Simulation summary

rigid-ion Morse (force field) predicts that Mg3Zn4O7 in R3m (ε_biax = +1% in the (0001) plane) has a V/N of 12 A^3/atom.
LAK predicts that Mg3Sc2Os in P4/mmm has a DOS near E_F (about ±0.2 eV) of 0.355 states/eV per atom.
r²SCAN+rVV10 predicts that Ti2SSeTe2 in P3m1 has a heat of formation of -1.2 eV atom⁻¹.
r²SCAN+D3(BJ) gives MgTe in R-3m a unit cell dimension a of 4.618 angstrom, a unit-cell parameter c of 21.32 angstrom, a density of 3.845 g/cm^3 and a mean nearest-neighbour distance of 2.779 angstrom. As measured, MgTe (wurtzite, P63mc) has a density of 3.85 g/cm³.
PBEsol predicts that TaFeCoSi in F-43m has a DOS near E_F (about ±0.2 eV) of 0.273 states/eV per atom, an average electron speed at the Fermi level of 2.580 10⁵ m/s, a degree of spin polarisation around E_F of 87.04 %, a Voigt–Reuss–Hill shear modulus of 84.85 GPa, a polycrystalline Young's modulus (Hill) of 228.9 GPa and a C11 of 332.4 GPa.
r²SCAN+rVV10 gives NiZn8 in I4/mmm (on the lattice of NiAg8) a DOS near E_F (about ±0.2 eV) of 0.401 states/eV per atom.
r²SCAN+D3(BJ)-ATM predicts that Cs2Rb4OTe2 in C2/m has a static dielectric constant ε_0 of 9.
PBEsol predicts that γ-Mg2GeO4 (+1.5% [001] uniaxial strain) has a min. optical phonon freq. at Γ (imag. as negative) of 198.7 cm⁻¹.
HSE06 gives CaTe in P63/mmc a computed lowest direct bandgap of 2.901 eV.
GAM predicts that PtIrAl2 in Fm-3m has a min. optical phonon freq. at Γ (imag. as negative) of 125.3 cm⁻¹.
PBEsol predicts that RbK2P in Fm-3m (remark: doubtful) has a hole effective mass m_h* harmonically averaged over directions of 1.012 m_e.
r²SCAN predicts that Ca3As2 in P-3m1 (remark: doubtful: it relaxed to a cell whose proportions differ from the given one's by over 8%) has a V/N of 29 A^3/atom.